[LDA] HfSnS3Se [P3m1, No. 156], neutral interstitial Se (Se_i), 24-atom supercell, elemental reference states (remark: doubtful: it includes the strain energy of another functional's geometry): formation energy = 1.6 eV
[BLYP] ZrWN2 [P-6m2, No. 187], neutral N vacancy (VN) (next to 3 W and 2 Zr), 32-atom supercell, elemental reference states (remark: doubtful: it includes the strain energy of another functional's geometry): formation energy = 1.4 eV
[PBE+D3(BJ)] In3P2Sb [P3m1, No. 156], neutral antisite P on the Sb sublattice (PSb), 24-atom supercell, elemental reference states: formation energy = -0.4 eV
[PBE] ordered W0.5Mo0.5S1.75Te0.25 [Cm, No. 8], neutral S vacancy (VS) (site 2 of 7), 24-atom supercell, elemental reference states (remark: doubtful: it includes the strain energy of another functional's geometry): formation energy = 3.1 eV
[r2SCAN] alpha-cristobalite SiO2 [P41212], neutral He interstitial, 24-atom cell, Si-rich: formation energy = 0.2 eV
[r2SCAN] Li2MgSi [P-43m], neutral Li vacancy (site 2 of 3), 32-atom cell, from the pure elements (remark: doubtful: it includes the strain energy of another functional's geometry): formation energy = 0.8 eV
[PBE+D3(BJ)] Zr3S2Se4 [P-3m1, No. 164], neutral Zr vacancy (VZr) (next to 6 Se), 36-atom supercell, elemental reference states: formation energy = 7.1 eV
[PBE+D3] ordered Al0.25In0.25Ga0.5P0.75As0.25 [Pm, No. 6], neutral As vacancy (VAs), 32-atom supercell, elemental reference states (remark: doubtful: it includes the strain energy of another functional's geometry): formation energy = 2.4 eV
[r2SCAN] ordered Ga0.25Al0.75Sb0.5As0.5 [Amm2, No. 38], neutral antisite Sb on the Al sublattice (SbAl) (site 2 of 2), 32-atom supercell, elemental reference states (remark: doubtful: it includes the strain energy of another functional's geometry): formation energy = 2.5 eV
[vdW-DF-C09] TaMoSe2Te2 [P-6m2, No. 187], neutral antisite Mo on the Te sublattice (MoTe), 24-atom supercell, elemental reference states (remark: doubtful: it includes the strain energy of another functional's geometry): formation energy = 2.2 eV
[MACE-MPA-0 (machine-learned potential)] CdSnSeTe [R3m, No. 160], neutral antisite Sn on the Se sublattice (SnSe), 28-atom supercell, elemental reference states: formation energy = 1.3 eV
[r2SCAN+D3(BJ)-ATM] thorium oxide sulfide (ThOS) [P4/nmm, No. 129], neutral O vacancy (VO), 24-atom supercell, elemental reference states: formation energy = 6.4 eV
[vdW-DF-C09] zinc blende aluminum monophosphide [F-43m, No. 216], neutral P vacancy (VP), P-rich environment, 54 atoms per supercell (remark: doubtful: it includes the strain energy of another functional's geometry): formation energy = 4.0 eV
[PET-OMAD-S (machine-learned potential)] HfNbAlC [P-3m1, No. 164], neutral C vacancy (VC) (next to 6 Nb), 32-atom supercell, elemental reference states: formation energy = 2.9 eV
[PBEsol+D3] Zn3S2Se [P3m1, No. 156], neutral Se vacancy (VSe) (site 2 of 2), 36-atom supercell, elemental reference states (remark: doubtful: it includes the strain energy of another functional's geometry): formation energy = 3.8 eV
[PBE] SnPt2Se6 [P-3m1, No. 164], neutral Sn vacancy (VSn), 36-atom supercell, elemental reference states (remark: doubtful: it includes the strain energy of another functional's geometry): formation energy = 2.5 eV
[WC] NaCuSe [P4/nmm, No. 129], neutral Se vacancy (VSe), 24-atom supercell, elemental reference states (remark: doubtful: it includes the strain energy of another functional's geometry): formation energy = 2.6 eV
[PET-MAD-S 1.6 (machine-learned potential)] ThPd4Al8 [C2/m], neutral Th-on-Pd antisite, 26-atom cell, from the pure elements: formation energy = 4.2 eV
[PBEsol] InGaAl4N6 [Cm], neutral Al vacancy (site 1 of 4), 24-atom cell, from the pure elements: formation energy = 9.5 eV
[vdW-DF-cx] Mg5Zn2O7 [C2/m, No. 12], neutral O vacancy (VO) (next to 3 Mg and 3 Zn), 56-atom supercell, elemental reference states (remark: doubtful: it includes the strain energy of another functional's geometry): formation energy = 5.7 eV
[PBEsol] B4 magnesium monoxide, neutral Li interstitial (Li_i), O-rich environment, 48 atoms per supercell: formation energy = 1.5 eV
[r2SCAN+D3(BJ)] HfSnS4 [P3m1], neutral Sn vacancy, 24-atom cell, from the pure elements: formation energy = 4.2 eV
[PW91] LiPt [P-6m2], neutral Pt vacancy, 36-atom cell, Pt-rich (remark: doubtful: it includes the strain energy of another functional's geometry): formation energy = 2.3 eV
[r2SCAN] ordered Sn0.1Si0.4Ge0.5 [Cm, No. 8], neutral antisite Sn on the Si sublattice (SnSi) (site 4 of 4), 30-atom supercell, elemental reference states (remark: doubtful: it includes the strain energy of another functional's geometry): formation energy = 0.0 eV